Mn3IrO (P-4m2) was studied in r²SCAN, where its magnetization M equals 0.1 μ_B/atom.